First-principles data

Calculations on a (010) slab of Au3In2Sn intermetallic (No. 11) (3.8 Å thick film) with DFT-PBEsol yield a mean distance to the closest neighbouring atom of 2.717 Å, a separation of the film's two opposite outermost atomic planes of 2.916 Å and a smallest interatomic separation of 2.666 Å.
Calculations on a (101) slab of Bi2 C1 Ti6 (No. 139) (4.8 Å thick film) with DFT-PBEsol yield a mean distance to the closest neighbouring atom of 2.267 Å, a separation of the film's two opposite outermost atomic planes of 3.301 Å and a smallest interatomic separation of 2.051 Å.
With r2SCAN+rVV10, we obtain for a sheet of cadmium manganese bromide (CdMn2Br6) (No. 162) (1 monolayer) a mean distance to the closest neighbouring atom of 2.699 Å, a height difference Δz between the highest and lowest atoms of 3.066 Å and a lattice parameter a of 6.730 Å.
With hybrid DFT (HSE06), we obtain for a (11-20) slab of Cd3 Mg1 Se3 Te1 (No. 156) (4.4 Å thick film) a mean distance to the closest neighbouring atom of 2.581 Å, a separation of the film's two opposite outermost atomic planes of 3.053 Å and a smallest interatomic separation of 2.501 Å.
Calculations on a (0001) slab of C40 tantalum digermanide (No. 181) (11.2 Å thick film) with DFT (r2SCAN) yield a mean distance to the closest neighbouring atom of 2.574 Å, a separation of the film's two opposite outermost atomic planes of 9.618 Å and a smallest interatomic separation of 2.525 Å.
Calculations on a (010) slab of lanthanum manganese nitride (La3Mn2N5) (No. 71) (7.5 Å thick film) with DFT-PBEsol (remark: not the ground state) yield a mean distance to the closest neighbouring atom of 2.031 Å, a separation of the film's two opposite outermost atomic planes of 6.392 Å and a smallest interatomic separation of 1.697 Å.
Calculations on a (100) slab of barium gallium silicide (BaGa2Si2) (No. 63) (8.5 Å thick film) with DFT (r2SCAN) yield a mean distance to the closest neighbouring atom of 2.603 Å, a separation of the film's two opposite outermost atomic planes of 6.725 Å and a smallest interatomic separation of 2.371 Å.
With DFT (r2SCAN), we obtain for a (100) slab of BaZn2AlSn intermetallic (No. 107) (6.9 Å thick film) a mean distance to the closest neighbouring atom of 2.818 Å, a separation of the film's two opposite outermost atomic planes of 5.080 Å and a smallest interatomic separation of 2.586 Å.